Calculated properties

When a bilayer of GaSe-type GaInS2 (S-In-Ga-S from the bottom) on SnS2 sliding from AbC AbbA to AbC BccB stacking (sites lettered from the bottom, anions in capitals, strained to a common lattice) is calculated with optB86b-vdW (remark: not checked against measurements), the lattice parameter is 3.696 Å, the electrostatic potential step change (top − bottom, in vacuum) is -3.0 mV, the switchable vertical polarization in 2D (half the absolute difference in areal dipole density between the two states) is 0.013 pC/m and the peak interlayer shear stress (out of AbC AbbA stacking) is 336 MPa.
We ran r2SCAN on an O atom (bonded to 3 Ga and 1 Zn; 2.63 Å from the defect) at interstitial H (charge -1; as a hydroxyl; nearest metals Ga at 2.4 Å, Ga at 2.7 Å, Ga at 2.7 Å, In at 2.7 Å and In at 2.8 Å) in amorphous oxide with a metal composition of In:Ga:Zn = 1:3:2 (remark: not checked against measurements; a learned potential made the glass; metals trap two of the electrons, and in HSE06 such forms are almost never as stable as charge +1; without the cell's charged background, about 0.2 eV higher per unit of positive charge; with the core hole its sign may differ) and found that its initial-state O 1s binding energy relative to the average for oxygen in the defect-free film is -0.13 eV and its change in the atom's initial-state O 1s binding energy on introducing the defect is 0.10 eV.
When Ge at the Al position complexed with an Al monovacancy in AlN (aluminum nitride) (charge -1, spin 1/2, about Cs symmetry, nucleus: N with 3 Al at 1.87 Å, with the most spin) is calculated with PBEsol on HSE06 geometries, the isotropic hyperfine parameter A_iso of ¹⁴N is 18.3 MHz, the axial part b of the ¹⁴N hyperfine interaction (A∥ = a_iso + 2b) is 26.6 MHz, the C_Q(¹⁴N) is 3.61 MHz and the atomic spin population (Voronoi partitioning) is 0.582 electrons.
We ran transition-state theory on r2SCAN+rVV10 on one Ar atom in amorphous Sc2O3 (at one cell's bottleneck, centred 2.05 Å from the nearest atom of the undisturbed glass, closest contact Ar to O 2.46 Å) (remark: not checked against measurements; a learned potential made the glass; bonds of the glass change; the gas only turns or shifts at the saddle; a lower path may be missing; uncertain by an order of magnitude or more; a real film may be far more permeable) and found that its base-10 logarithm of the gas permeability of that cell in mol/(m·s·Pa) at 25 °C in the dilute limit is -92.4, its base-10 logarithm of the gas permeability of that cell in mol/(m·s·Pa) at 200 °C in the dilute limit is -63.6 and its base-10 logarithm of the gas permeability of that cell in mol/(m·s·Pa) at 400 °C in the dilute limit is -48.9.
We ran HSE06 on r2SCAN+rVV10 geometries on N,F-codoped polar orthorhombic Hf0.5Zr0.5O2 (Pca2_1) with N on 3.12% and F on 3.12% of the anion sites (stress-free, one Hf16Zr16O60N2F2 SQS, homogeneous ferroelectric reversal, oxygen shifting across the cation planes via the Pbcm phase) (remark: not checked against measurements) and found that its ΔE_sw (switching barrier) is 177.9 meV per formula unit.
When the reaction O-H* + Si2Cl6 → O-Si(SiCl3)Cl2* + HCl (first ligand exchange; SiCl3 = trichlorosilyl) on GaN(0001) with θ(OH) = 0.75 and θ(H2O) = 0.25 per top-layer Ga atom (slab model with a 1.05 nm² lateral cell) is calculated with r2SCAN+rVV10 (remark: the polar slab has an unscreened field), the QTAIM (Bader) charge of the reacting Si atom at the transition state is 2.46 e and the QTAIM (Bader) charge of the reacting Cl atom at the transition state is -0.75 e.
When an Al atom (in AlCl2; bonded to 2 Cl, and to 2 O of the surface) of reacted AlCl3 (split into AlCl2 (on O and Zn) and Cl (on Zn)) on hydroxylated wz-ZnO(0001) (5.6 μ-OH nm⁻²) (adsorbed at a surface density of 0.92 × 10¹⁴ per cm²) is calculated with r2SCAN+rVV10 (remark: the slab has an unscreened polarization field; other products may be lower), the shortest Al–Cl bond length is 2.10 Å, the max. Al-Cl bond distance is 2.22 Å, the adsorbate–surface Al–O bond length is 1.75 Å and the vertical distance above the highest heavy atom of the adsorbate-free surface is 1.4 Å.
We ran r2SCAN on an O atom (neighbours Ga at 1.85 Å (which has 4 O), Zn at 1.91 Å (5 O), Zn at 1.96 Å (4 O); 2.95 Å from the defect) at interstitial H (charge -1; as H on metal; nearest metals Ga at 1.7 Å, Zn at 1.8 Å, Ga at 2.2 Å, Zn at 3.0 Å and Ga at 3.1 Å) in a-Ga-Zn-O (cation ratio Ga:Zn = 2:1) (remark: not checked against measurements; a learned potential made the glass; usually not the lowest form at this charge; without the cell's charged background, about 0.2 eV higher per unit of positive charge; with the core hole its sign may differ) and found that its initial-state O 1s binding energy relative to the average for oxygen in the defect-free film is -0.61 eV and its change in the atom's initial-state O 1s binding energy on introducing the defect is -0.44 eV.
We ran transition-state theory on HSE06-D3(BJ)//r2SCAN+rVV10 with a ωB97M-V cluster correction on the reaction O-H* + O-Cu(dmap)* → (O)2Cu* + Hdmap (later ligand exchange; following O-H* + Cu(dmap)2 → O-Cu(dmap)* + Hdmap; the grafted Cu is bonded to one O of the surface; dmap = 1-dimethylamino-2-propoxo) on OH-terminated amorphous SiO2 (4.1 OH/nm²) (slab model with a 1.45 nm² lateral cell) (remark: r2SCAN+rVV10 missed its lab check on barriers; may be largely strain; one patch of a glass that a learned potential made; the products lie above the transition state) and found that its log10(k/s⁻¹) from the start of the reaction path at 100 °C is 10.5, its log10(k/s⁻¹) from the start of the reaction path at 200 °C is 11.0, its log10(k/s⁻¹) from the start of the reaction path at 300 °C is 11.4 and its log10(k/s⁻¹) from the start of the reaction path at 400 °C is 11.6.
When an anatase TiO2/GeO2 (100) superlattice (3 and 1 cation planes in turn, stress-free, space group Pmma, the ideal anatase cell's axes) is calculated with LDA (remark: the same calculation in PBEsol on the r2SCAN+rVV10 structure missed its lab check), the ε_∞,aa is 6.08, the clamped-ion permittivity along the b axis is 6.09 and the clamped-ion dielectric constant in the c direction is 5.75.
When B on Si's site next to Pt on Si's site in diamond cubic Si (Fd-3m) (net spin 0 μB at charge +1 and 1 μB at charge 0) is calculated with HSE06 (remark: such values missed their lab check), the Franck–Condon relaxation energy in charge state +1 after a vertical transition from charge state 0 is 0.08 eV, the Huang-Rhys parameter for charge state +1, from the relaxed geometry of charge state 0 is 4.0, the 1D effective phonon energy ħΩ, charge +1, +1/0 CCD is 19 meV, the Franck–Condon relaxation energy in charge state 0 after a vertical transition from charge state +1 is 0.09 eV, the Huang-Rhys parameter for charge state 0, from the relaxed geometry of charge state +1 is 4.2 and the 1D effective phonon energy ħΩ, charge 0, +1/0 CCD is 20 meV.
We ran RPBE//rev-vdW-DF2 on the reaction Mo(C6H6)(CO)3* + O* → Mo(CO)3* + cyclo[CH(O)CHCHCHCHCH]* on Mo(110) precovered with 9.1 O per nm² (slab area 1.75 × 10⁻¹⁴ cm² per cell) (remark: the path's real top is probably higher; only an estimate, as no saddle converged; the clean surface's cell may differ in width; the clean surface's value is doubtful) and found that its transition-state destabilization relative to the clean surface, both energies referenced to the gas (positive = less stable) is 2.33 eV.
We ran r2SCAN on SiGe (F-43m) at 6.25% Zn occupancy of the Si site (1.5×10²¹ Zn atoms per cm³) (ordered alloy phase, periodic dopants in the neutral charge state, undoped r2SCAN lattice vectors, spin-orbit effects omitted) (remark: not checked against measurements) and found that its energy separation of the L valley from the lowest conduction band minimum in the undoped crystal is 0.421 eV and its change in L-valley energy upon doping, measured from the conduction band edge is 0.043 eV.
When In at the Ga position complexed with S at the O position in β-gallium(III) oxide (charge +1, spin 1/2, on the O site with 3 Ga at a mean 1.91 Å and the Ga site with 6 O at a mean 2.00 Å, about C1 symmetry, nucleus: Ga with 5 O at 1.93 to 2.08 Å and 1 S at 2.34 Å, 2.34 Å from the atom with the most spin) is calculated with HSE06 (remark: this charge is never the stable one; the isotropic part lacks core polarization), the ⁶⁹Ga isotropic hyperfine coupling is -28.3 MHz and the ⁶⁹Ga anisotropic hyperfine parameter b (A∥ = a + 2b) is 0.43 MHz.
When the elementary step Ni(CH2CHCH2)* + * → Ni(CH2CHCH)* + H* on Ni(111) is calculated with rev-vdW-DF2, the TS C···H distance (bond cleavage) is 1.64 Å, the modulus of the imaginary harmonic frequency of the transition structure on a rigid slab is 868 cm^-1, the Q_ads^TS (Bader, net) is -0.23 e and the ZPE correction to the forward barrier is -0.20 eV.
When the C self-interstitial in cubic diamond (carbon) (spin magnetic moments of 1 and 0 μB in charge states +1 and 0, respectively) is calculated with r2SCAN (remark: the spin is unsure; may be a broken-symmetry spin state; this method missed its lab check), the donor level (+1/0) above E_v is 0.58 eV and the donor level (+1/0) below E_c is 3.78 eV.